{"formula": "InP", "sg": "F-43m", "case": "interstitial H at the In core of the 90° Shockley partial, Burgers vector 1/6⟨112⟩, line along ⟨110⟩, glide plane (111), core structure: glide set, with the double-period reconstruction, one defect per 16.7 Å of line", "xc": "r2SCAN meta-GGA", "remark": "this method missed its lab check in Si; includes the potential of a charged line, which depends on the cell", "binding energy to the dislocation (positive if they attract, Fermi level 0.54 eV above the valence band) [eV]": 1.19, "binding energy to the dislocation (positive if they attract, Fermi level 1.03 eV above the valence band) [eV]": 1.19}
{"formula": "Si-N hydrolysis in Si(OSiH₃)₂(NH₂)-NHSiH₃ (SiON cluster model, aqueous, NH₃-assisted)", "case": "3 extra explicit H2O, [etchant] = 1 M, associative pathway", "xc": "r2SCAN-D4/SMD//B3LYP-D4", "remark": "this method missed its lab check; the change with temperature is unreliable; probably overstates the barrier, as another protonated group would leave first; ωB97M-V's Si-N barriers are far below those from measured etch rates", "log10 of the Eyring rate per bond in s⁻¹ (80 °C, 1 mol/L of etchant)": 5.7}